| Crystal | Symmetry | System | Method | Remark | Result |
|---|---|---|---|---|---|
| W$_{2}$Ru$_{2}$Cu$_{3}$Ni | Fmmm | - | r2SCAN | - | density of states within about 0.4 eV of the Fermi level 0.698 states/eV per atom; shear modulus (Hill average) 67.96 GPa; Young's modulus (Hill average) 187.1 GPa; Poisson's ratio (Hill average) 0.376; longitudinal speed of sound in a polycrystal 5.119 km/s; transverse speed of sound in a polycrystal 2.280 km/s |
| Y$_{2}$Pd$_{3}$Pt$_{3}$Si | P1 | - | PBEsol | - | formation energy -1.01 eV per atom |
| In$_{5}$Ga$_{3}$Se$_{5}$S$_{3}$ | P3m1 | neutral point defect V$_{Ga}$ (site 1 of 3), periodic cell with 48 atoms | r²SCAN+D3(BJ) | doubtful: the moment doesn't fit the electron count, so bands are partly filled on this k-mesh | net spin moment of the cell 0.625 μB; largest spin moment on one atom 0.053 μB |
| Sr$_{2}$Ni$_{2}$As$_{2}$N (010) | C2/m | slab thickness = 5.9 Å | r²SCAN+rVV10 | - | work function 3.73 eV |
| TiCoAs (010) | Pnma | slab thickness = 7.3 Å | MS-B86bl | doubtful: it includes the strain energy of another functional's geometry | surface energy 2.23 J/m² |
| WAlO4 | C2/m | (110) surface, 14.5 Å film | r²SCAN+rVV10 | - | surface energy 1.87 J/m² |
| CuC$_{4}$N$_{2}$H$_{4}$Cl$_{2}$ | C2/m | two-dimensional (2D) nanosheet, thickness of 3 layers | r²SCAN+D3(BJ) | - | cleavage energy 0.34 J/m² |
| HgSnBi2 | Fm-3m | - | LDA | - | density of states within about 0.4 eV of the Fermi level 0.621 states/eV per atom |
| FePtPdNi | R3m | (11-20) surface, 8.0 Å film | HSE06 | - | magnetic moment 1.23 μB per atom |
| Nb | Im-3m | - | HSE12 | - | density of states within about 0.4 eV of the Fermi level 1.104 states/eV per atom |
| Ca4Sn2N | - | (001) film, about 7 Å thick (on the ordered crystal's own axes) | r2SCAN | - | density of states within about 0.2 eV of the Fermi level 0.571 states/eV per atom |
| AgCu$_{3}$ | C2/m | point defect Pd$_{Cu}$ (next to 4 Ag and 8 Cu), Pd doping level: 3.7% | r2SCAN | - | lattice constant a 8.688 Å; lattice constant b 2.671 Å; lattice constant c 4.607 Å; mean distance from the doped site to its 12 nearest neighbours 2.664 Å; change in volume per atom 0.839 % |
| CaNiRuGe$_{2}$ | I$\bar{4}$m2 | - | PBEsol | - | bulk modulus 111 GPa |
| RhCu$_{2}$In | P4/mmm | point defect Hg$_{In}$, substitution level 1/8 | HSE06 | - | substitution energy 0.81 eV |
| Hf3Ni4Si2 | P31m | neutral Hf vacancy, 27-atom cell | r2SCAN | - | density of states within about 0.4 eV of the Fermi level 0.694 states/eV per atom |
| Fe3Si | Fm-3m | Pd substituting for Fe (next to 8 Fe), 8.33% Pd | PBEsol+DMFT | - | largest lasting moment of a d shell in the paramagnet 2.290 μB; largest instantaneous moment of a d shell 2.574 μB |
| Fe$_{3}$Ni$_{4}$Pd | Cmmm | - | EAM (force field) | - | bulk modulus 145 GPa |
| AgVF$_{6}$ | P4$_{2}$/mcm | neutral point defect Vac$_{V}$, periodic cell with 32 atoms | DD-PBE0 | - | calculated gap between filled and empty levels 0.453 eV; net spin moment of the cell 1 μB; largest spin moment on one atom 0.283 μB |
| Ru5Sn7 | I4mm | Si substituting for Sn (site 3 of 3), 1 in 21 | r2SCAN | - | substitution energy -0.07 eV |
| MgCu$_{2}$P$_{2}$O$_{8}$ | P1 | point defect Ge$_{P}$ (site 2 of 2), substitution level 1/8 | BEEF-vdW | - | calculated widest gap near the Fermi level 0.230 eV; calculated gap between filled and empty levels 0.051 eV |
| IrCuZn$_{6}$ | Pmm2 | - | vdW-DF3-opt2 | - | density of states within about 0.4 eV of the Fermi level 0.297 states/eV per atom |
| La$_{3}$SiN$_{3}$O$_{2}$ | Fmm2 | point defect P$_{O}$ (14-fold site), substitution level 1/8 | r2SCAN | - | calculated widest gap near the Fermi level 1.945 eV; calculated gap between filled and empty levels 0.000 eV |
| Zn$_{2}$GeSi$_{2}$O$_{8}$ | C2/m | point defect Sb$_{Si}$, Sb doping level: 25% | r2SCAN | - | lattice constant a 12.33 Å; lattice constant b 2.889 Å; lattice constant c 9.518 Å; mean distance from the doped site to its 6 nearest neighbours 2.111 Å; change in volume per atom 5.394 % |
| Hf$_{5}$ZrC$_{3}$N$_{3}$ | P3m1 | point defect Ti$_{Hf}$ (site 3 of 5), substitution level 1/15 | r2SCAN | - | lattice constant a 3.244 Å; lattice constant c 15.87 Å; mean distance from the doped site to its 6 nearest neighbours 2.284 Å; change in volume per atom -0.915 % |